DFT results

wolframite-type ScTaO4 (P2/c), Ga substituting for Ta, 1 in 4 / r²SCAN / substitution energy: 8.79 eV
IrLaSr (P3m1), Ce_La defect, 1 in 9 / HSE / substitution energy: -0.04 eV
Al₃GePd₃Pt (R3), In_Pd defect, 1 in 12 / GGA-PBEsol / substitution energy: 3.22 eV
Al3B3P4As2 (Cm), Ni substituting for Al (site 1 of 3), 1 in 6 / r²SCAN / substitution energy: 0.71 eV
Cs₂PdSeTe (Cm), Bi_Te defect, 1 in 7 / r2SCAN+D3(BJ) (remark: doubtful: it includes the strain energy of another functional's geometry) / substitution energy: 1.69 eV
Ag₂BaIn₂Mg (C2/m), Rb_Ba defect, 1 in 4 / DFT-LDA (remark: doubtful: it includes the strain energy of another functional's geometry) / substitution energy: 1.29 eV
MgO₆W₂ (Pmn2₁), Ca_Mg defect, 1 in 4 / HSE / substitution energy: -1.75 eV
AsGa₆N₃P₂ (C222), Se_P defect, 1 in 4 / r2SCAN+D4 (remark: doubtful: it includes the strain energy of another functional's geometry) / substitution energy: 0.80 eV
BIr₄Mg₂Sc₂ (I4/mmm), Al_Mg defect, 1 in 8 / r²SCAN / substitution energy: -0.75 eV
Ge₂Si (Pmm2), P_Si defect (site 1 of 4), 1 in 16 / vdW-DF-cx (remark: doubtful: it includes the strain energy of another functional's geometry) / substitution energy: 0.50 eV
Ti4NbC4 (I4/m), Si substituting for C, 1 in 16 / SevenNet-0 (machine-learned potential) / substitution energy: 2.75 eV
Bi₂Ca₄O (I4/mmm), Ge_Bi defect, 1 in 10 / HSE (remark: doubtful: it includes the strain energy of another functional's geometry) / substitution energy: 1.90 eV